Formula & System & Functional & Remark & Relative contribution of the named vibration to the band [%] \\
\hline
α-cristobalite SiO2(101) with a single-silanol density of 4.9 nm⁻² & band of the symmetric Si-C stretch of CH3 bonded to Si (mixed with the symmetric Si-O stretch of O bonded to two Si; motion of the slab's own bonds; one mode per cell) at the reacting site after the step O-H* + SiMe3(NC4H8) → O-SiMe2(NC4H8)* + CH4, A_cell = 1.6 nm² & r²SCAN+rVV10 & the product may have lower forms; less sure, as it couples to atoms that were held & 47 \\